Computed values

Formula	Symmetry	Case	measured	Method	Remark	Result
ordered Cd0.8Mg0.2S	R3m	-	-	revM06	-	calculated smallest direct gap 3.756 eV
orthorhombic silver aluminium oxide	-	ε_[001] = +3%, uniaxial	-	GW (G0W0 from PBEsol)	-	calculated smallest direct gap 2.412 eV
Cu1 I1 O6 Sr1	P312	-	-	HSE06	doubtful: two programs disagree under PBEsol	calculated bandgap 2.7 eV
PbSn2ZnSeS3	Cm	-	-	PBEsol0+SOC	-	mean atomic volume 25 Å3/atom
Cs1 F6 K1 Sb1	P3m1	in the unit cell of CsKBiF6	-	SevenNet-0 (machine-learned potential)	without LO-TO splitting	highest-frequency Γ mode without LO–TO splitting 467 cm⁻¹
Ge1 Ru5	P2/m	ε_[010] = +1%, uniaxial	-	HSE06	-	D(E) averaged from about 0.2 eV below to about 0.2 eV above E_F 0.717 states/eV per atom; E_strain 1.059 meV per atom; uniaxial stress σ (positive in tension) 2.705 GPa
ZrHf2Mo	P4/mmm	-	-	HSE06	-	mean atomic volume 21 Å3/atom
Ba1 F6 Mo1	R-3	-	-	PET-OMat-S (machine-learned potential)	doubtful; without LO-TO splitting	highest-frequency Γ mode without LO–TO splitting 608 cm⁻¹
Au1 In3 O6	P-1	-	-	LDA	doubtful: it includes the strain energy of another functional's geometry	formation energy per atom -1.5 eV atom⁻¹
Al1 Hf1 In1 Nb1	P4mm	-	-	PBEsol	doubtful	intraband plasma frequency ω_p (E ∥ c) 3.723 eV; c-axis resistivity–mean free path product 23.35 10⁻¹⁶ Ω m²
ordered Cs0.5Rb0.5LiS	P4mm	-	-	HSE06	-	unit cell dimension a 4.428 angstrom; c 7.676 angstrom; ρ 3.270 g cm⁻³; mean nearest-neighbour (NN) spacing 2.817 angstrom
Mo5 Ta3	Fmmm	-	-	WC	-	formation energy per atom -0.1 eV atom⁻¹
ordered Sn0.125Si0.875	R3m	under biaxial strain of -3% in the (0001) plane, other dimensions fixed	-	GFN1-xTB (tight binding)	-	E_strain 25.91 meV per atom; mean in-plane stress σ_∥ (positive = tensile) -6.334 GPa
Pd5 Ti3	P4/mmm	(001) biaxial strain, ε = -1.5%	-	HSE06	-	calculated bandgap 0.0 eV
As1 Ba3 H3 P2 Zn3	R3	-	-	MACE-MPA-0 (machine-learned potential)	-	mean atomic volume 20 Å3/atom
CrSiTe3	R-3	+0.8% uniaxial strain along [1-100]	-	r2SCAN+D3(BJ)	-	mean atomic volume 28 Å3/atom
Hf2 Mo1	I4/mmm	-	-	HSE06	-	mean atomic volume 20 Å3/atom
O1 Pt1 Ti2 Zr1	I4/mcm	-	-	OFR2	-	D(E) averaged from about 0.2 eV below to about 0.2 eV above E_F 0.757 states/eV per atom
zinc tin antimonide	I-42d	ε_[110] = -1%, uniaxial	unstrained ZnSnSb2 (chalcopyrite, I-42d): a = 6.28, c = 12.56 Å, density = 5.752 g/cm³ (X-ray)	r2SCAN	-	unit cell dimension a 6.280 angstrom; c 12.73 angstrom; ρ 5.657 g cm⁻³; mean nearest-neighbour (NN) spacing 2.684 angstrom; min. Sb–1NN distance 2.636 angstrom; maximum distance from Sb to its first-shell neighbors 2.834 angstrom
Ru2 Sn1 Zr1	Fm-3m	(001) biaxial strain, ε = -1%	-	HISS	-	mean atomic volume 16 Å3/atom
Bi1 La1 Mn1 O6	P312	-	-	MS0	not the ground state	magnetic moment 0.3 μ_B/atom
O2 Sr1 V1	R-3m	-	-	MS-B86bl	not the ground state; doubtful: it includes the strain energy of another functional's geometry	formation energy per atom -2.1 eV atom⁻¹
Ga3 N5 Ti2	Imm2	in the unit cell of Sc2Ga3N5	-	HSE06	-	D(E) averaged from about 0.2 eV below to about 0.2 eV above E_F 0.168 states/eV per atom
BN	P-6m2	-1.5% uniaxial strain along [1-100]	-	GFN1-xTB (tight binding)	-	E_strain 5.095 meV per atom; uniaxial stress σ (positive in tension) -11.80 GPa